Computed values

DFT-PBEsol run on Cd2PAt (I-42d) finished: elastic constant C13 = 32.88 GPa, elastic constant C33 = 50.79 GPa, elastic constant C44 = 15.32 GPa, Poisson's ratio (Hill average) = 0.364, longitudinal speed of sound in a polycrystal = 2.931 km/s, transverse speed of sound in a polycrystal = 1.355 km/s
HSE06+BSE run on Bi2ScAlO6 (bismuth scandium aluminum oxide) (#146), ε_biax = +1.5% in the (0001) plane, all other strains zero finished: refractive index at 589 nm with excitons = 2.551
DFT-PBEsol run on Hf2Nb2Cu intermetallic (#139) finished: resistivity at 300 K = 30.1 μΩ cm
DFT-r2SCAN run on Ag2HgSnSSe3 (#8) finished: bulk modulus = 48 GPa